Calculated properties

We ran r²SCAN on the Cu(2p) photoemission peak of delafossite CuScO$_{2}$ in R$\bar{3}$m (reference: copper, in space group 225) and found that its binding energy from the valence band top is 932.09 eV, its binding energy shift is -0.61 eV, its initial state part of the shift is -1.67 eV and its screening part of the shift is 1.06 eV. When the O(1s) photoemission peak of Gd$_{3}$RuO$_{7}$ in Cmc2$_{1}$ (reference: IrO2, in space group 136) is calculated with r²SCAN, the binding energy from the valence band top is 528.08 eV, the binding energy shift is -1.92 eV, the initial state part of the shift is -2.85 eV and the screening part of the shift is 0.92 eV. We ran r²SCAN on the B(1s) photoemission peak of Mg$_{3}$BN$_{3}$ in P4/mmm (reference: ZrB2, in space group 191) and found that its binding energy from the valence band top is 190.12 eV, its binding energy shift is 2.22 eV, its initial state part of the shift is 0.39 eV and its screening part of the shift is 1.83 eV. We ran r²SCAN on the N(1s) photoemission peak of InAl$_{2}$N$_{3}$ in Cmc2$_{1}$ (reference: TiN, in space group 225) and found that its binding energy from the valence band top is 394.73 eV, its binding energy shift is -2.44 eV, its initial state part of the shift is -3.52 eV and its screening part of the shift is 1.08 eV. We ran HSE on the Co(2p3/2) photoemission peak of K$_{6}$CoSe$_{4}$ in P6$_{3}$mc and found that its binding energy from the valence band top is 776.91 eV. We ran r²SCAN on the Sb(3d) photoemission peak of trirutile-type NiSb$_{2}$O$_{6}$ (reference: antimony, in space group 166) and found that its binding energy from the valence band top is 529.35 eV, its binding energy shift is 1.15 eV, its initial state part of the shift is -0.45 eV and its screening part of the shift is 1.60 eV. When the In(3d) photoemission peak of MnInO$_{3}$ in P6$_{3}$/mmc (reference: indium, in space group 139) is calculated with r²SCAN, the binding energy from the valence band top is 444.49 eV, the binding energy shift is 0.59 eV, the initial state part of the shift is -0.86 eV and the screening part of the shift is 1.45 eV. We ran r²SCAN on the N(1s) photoemission peak of hexagonal BN (reference: TiN, in space group 225) and found that its binding energy from the valence band top is 396.37 eV, its binding energy shift is -0.80 eV, its initial state part of the shift is -3.06 eV and its screening part of the shift is 2.26 eV. When the S(2p) photoemission peak of C$_{4}$H$_{6}$PtS$_{6}$ in P2$_{1}$/c (reference: 2H-TaS2, in space group 194) is calculated with r²SCAN, the binding energy from the valence band top is 163.20 eV, the binding energy shift is 2.39 eV, the initial state part of the shift is 1.44 eV and the screening part of the shift is 0.94 eV. When the O(1s) photoemission peak of hexagonal perovskite Ba$_{5}$Ta$_{4}$O$_{15}$ (reference: IrO2, in space group 136) is calculated with r²SCAN, the binding energy from the valence band top is 527.78 eV, the binding energy shift is -2.22 eV, the initial state part of the shift is -3.63 eV and the screening part of the shift is 1.42 eV. When the F(1s) photoemission peak of alpha-AlF$_{3}$ is calculated with HSE, the binding energy from the valence band top is 680.22 eV. When the O 1s core level of bixbyite In2O3 in Ia-3 (reference: IrO2, in space group 136) is calculated with r²SCAN, the binding energy from the valence band top is 527.87 eV, the binding energy shift is -2.13 eV, the initial state part of the shift is -3.43 eV and the screening part of the shift is 1.30 eV. We ran r²SCAN on the Se(3d) photoemission peak of Zn$_{8}$Se$_{7}$S in F$\bar{4}$3m (reference: 2H-NbSe2, in space group 194) and found that its binding energy from the valence band top is 53.44 eV, its binding energy shift is 0.34 eV, its initial state part of the shift is -0.47 eV and its screening part of the shift is 0.81 eV. We ran r²SCAN on the P 2p core level of KInP2S7 in C2 (reference: CoP, in space group 62) and found that its binding energy from the valence band top is 131.02 eV, its binding energy shift is 1.52 eV, its initial state part of the shift is 0.28 eV and its screening part of the shift is 1.24 eV. We ran HSE on the F(1s) photoemission peak of Rb$_{2}$ZrF$_{6}$ in P$\bar{3}$m1 and found that its binding energy from the valence band top is 678.80 eV. We ran r²SCAN on the Cu(2p) photoemission peak of chalcopyrite CuAlSe$_{2}$ (reference: copper, in space group 225) and found that its binding energy from the valence band top is 932.28 eV, its binding energy shift is -0.42 eV, its initial state part of the shift is -1.70 eV and its screening part of the shift is 1.28 eV.